Simulation summary

Formula & Symmetry & System & Method & Remark & Result \\
\hline
VNb₂Mn₃ & I4/mmm & on the lattice of TaNb2Mn3 & r2SCAN meta-GGA & - & electronic density of states near the Fermi level (within about 0.4 eV) 0.417 states/eV per atom \\
HfNbS₄ & P-3m1 & +1.6% uniaxial strain along [1-100] & rVV10 & - & electronic density of states near the Fermi level (within about 0.4 eV) 0.386 states/eV per atom; E_strain 2.193 meV atom⁻¹; uniaxial stress (+ tensile, − compressive) 2.053 GPa \\
Fe₃Pt₂Pd & P4/mmm & spins parallel & MS-PBEl & - & electronic density of states near the Fermi level (within about 0.4 eV) 0.619 states/eV per atom; spin polarization near the Fermi level -44.63 %; highest spin moment of any atom 3.098 Bohr magnetons \\
TaPd4Au3 & I4/mmm & - & r2SCAN meta-GGA & doubtful & electronic density of states near the Fermi level (within about 0.4 eV) 0.422 states/eV per atom \\
Sb3Ga3N5As & P3m1 & at 1 GPa & rev-vdW-DF2 & - & electronic density of states near the Fermi level (within about 0.4 eV) 0.258 states/eV per atom \\
VSn2PtSe8 & P3m1 & +0.8% uniaxial strain along [0001] & r2SCAN+rVV10 & - & electronic density of states near the Fermi level (within about 0.4 eV) 0.283 states/eV per atom; spin polarization near the Fermi level 68.35 %; highest spin moment of any atom 1.685 Bohr magnetons \\
PuGe₂ & C2/c & - & r2SCAN meta-GGA & - & electronic density of states near the Fermi level (within about 0.4 eV) 1.005 states/eV per atom; highest spin moment of any atom 5.080 Bohr magnetons \\
MnFePdNi & Pmmm & - & DFT-LDA & - & electronic density of states near the Fermi level (within about 0.4 eV) 0.964 states/eV per atom; highest spin moment of any atom 2.987 Bohr magnetons \\